DFT results

r²SCAN run on (100)-oriented CuHf4Si4 surface (C2/m) finished: work function = 4.29 eV